1. Mg2Sn2As3 [R3m], (11-20) surface, 4.0 Å film: DFT-PBEsol (remark: doubtful: it includes the strain energy of another functional's geometry) surface energy 0.5 J/m^2